First-principles data

rhombohedral LaAlO3 [R-3c], Ca-F pair (Ca_La–F_O); DFT-r2SCAN; pair binding energy (positive = bound) for Ca_La^-1 + F_O^+1 ⇌ (Ca_La-F_O)^0 0.26 eV